Calculated properties

formula & space group & system & theory & result \\
\hline
CaRuO4 & I41 & neutral Ca vacancy, 24-atom cell & PBEsol+DMFT & largest paramagnetic-state d-shell local moment at long times 0.931 Bohr magnetons; maximum instantaneous local moment of a d shell 1.820 Bohr magnetons \\
VNi3Se4 & P-43m & Cr substituting for V, 1 in 4 & PBEsol+DMFT & largest paramagnetic-state d-shell local moment at long times 0.353 Bohr magnetons; maximum instantaneous local moment of a d shell 2.071 Bohr magnetons \\
VSn$_2$S$_4$Se$_2$ & C2/m & atomically thin sheet, number of layers: 1 & PBEsol+DMFT & largest paramagnetic-state d-shell local moment at long times 1.191 Bohr magnetons; maximum instantaneous local moment of a d shell 1.941 Bohr magnetons; effective mass enhancement 2.021 \\
1T-titanium diselenide & - & - & PBEsol+DMFT & largest paramagnetic-state d-shell local moment at long times 0.044 Bohr magnetons; maximum instantaneous local moment of a d shell 1.469 Bohr magnetons \\
TaMnIrRh & I-4m2 & neutral antisite iridium on the manganese sublattice, 32-atom supercell & PBEsol+DMFT & largest paramagnetic-state d-shell local moment at long times 3.413 Bohr magnetons; maximum instantaneous local moment of a d shell 3.612 Bohr magnetons \\
Mn$_4$AuC$_2$As & P-6m2 & (11-20) surface plane, 5.9 Å thin film & PBEsol+DMFT & largest paramagnetic-state d-shell local moment at long times 3.515 Bohr magnetons; maximum instantaneous local moment of a d shell 3.687 Bohr magnetons \\
SnSb$_2$Te$_4$ & R-3m & substitutional manganese on the antimony site, site fraction 1/8 & PBEsol+DMFT & largest paramagnetic-state d-shell local moment at long times 4.753 Bohr magnetons; maximum instantaneous local moment of a d shell 4.782 Bohr magnetons \\
In2CrMnO6 & P1 & - & PBEsol+DMFT & largest paramagnetic-state d-shell local moment at long times 3.898 Bohr magnetons; maximum instantaneous local moment of a d shell 3.970 Bohr magnetons \\
YFeAl$_4$ & Pmma & (001) surface plane, 6.7 Å thin film & PBEsol+DMFT & largest paramagnetic-state d-shell local moment at long times 0.610 Bohr magnetons; maximum instantaneous local moment of a d shell 1.769 Bohr magnetons; effective mass enhancement 1.329 \\
MgIn$_2$Ru$_3$Co$_6$C$_3$ & C2/m & - & PBEsol+DMFT & largest paramagnetic-state d-shell local moment at long times 0.500 Bohr magnetons; maximum instantaneous local moment of a d shell 1.483 Bohr magnetons; effective mass enhancement 1.902 \\
NiSiP2 & P3m1 & Sn substituting for Si, 11.1% Sn & PBEsol+DMFT & largest paramagnetic-state d-shell local moment at long times 0.076 Bohr magnetons; maximum instantaneous local moment of a d shell 1.017 Bohr magnetons \\
CsVSSe$_2$ & P-1 & (010) surface plane, 19.7 Å thin film & PBEsol+DMFT & largest paramagnetic-state d-shell local moment at long times 1.306 Bohr magnetons; maximum instantaneous local moment of a d shell 2.108 Bohr magnetons \\
ZnCuSn$_2$O$_6$ & R3 & - & PBEsol+DMFT & largest paramagnetic-state d-shell local moment at long times 0.932 Bohr magnetons; maximum instantaneous local moment of a d shell 0.970 Bohr magnetons \\
LuScNb$_2$Si$_2$ & P4mm & - & PBEsol+DMFT & largest paramagnetic-state d-shell local moment at long times 0.096 Bohr magnetons; maximum instantaneous local moment of a d shell 1.723 Bohr magnetons; effective mass enhancement 1.036 \\
Sc$_2$TiO$_5$ & Cmcm & (001) surface plane, 5.0 Å thin film & PBEsol+DMFT & largest paramagnetic-state d-shell local moment at long times 0.026 Bohr magnetons; maximum instantaneous local moment of a d shell 1.183 Bohr magnetons \\
Ti$_2$FeCoSb$_2$ & P-4m2 & - & PBEsol+DMFT & largest paramagnetic-state d-shell local moment at long times 0.763 Bohr magnetons; maximum instantaneous local moment of a d shell 1.789 Bohr magnetons \\